First-principles data

## hydroxylated (-111) face of monoclinic-phase HfO2 bearing 2.3 terminal and 2.3 bridging OH groups per square nanometer, surface O atom (bonded to 3 Hf, and to W of the adsorbate; 1.1 Å below the adsorbate-free surface's top heavy atom) beside intact adsorbed WF6, 0.76 nm⁻² coverage
r2SCAN on r2SCAN+rVV10 geometries results
Bader effective charge of oxygen in the ground state: -1.24 e
Bader charge on core-ionised O, counting the hole's positive charge: -0.78 e

## quartz (silica) (space group P3_221), As-on-Si substitution complexed with an Al-on-Si substitution, net charge 0 e
DFT-r2SCAN results
Q_O (Bader, single atom at r = 2.9 Å from the defect centre): -1.35 e
Q_O (Bader, single atom at r = 3.2 Å from the defect centre): -1.61 e
Q_Si (Bader, single atom at r = 3.4 Å from the defect centre): 3.22 e
Q_Si (Bader, single atom at r = 3.5 Å from the defect centre): 3.23 e
Q_Si (Bader, single atom at r = 3.8 Å from the defect centre): 3.22 e
Q_Si (Bader, single atom at r = 3.9 Å from the defect centre): 3.23 e

## am-Al2O3 with a surface OH concentration of 7.2 per nm², surface O atom (bonded to 3 Al; accepting an H bond from O; 2.9 Å below the adsorbate-free surface's top heavy atom) beside intact adsorbed SiH2Cl2, 0.90 nm⁻² coverage
r2SCAN on r2SCAN+rVV10 geometries results
remark: one small patch, and a learned potential made the glass; the surface is metastable, as it has a lower form; a bond of the surface opens
Bader effective charge of oxygen in the ground state: -1.63 e
Bader charge on core-ionised O, counting the hole's positive charge: -0.94 e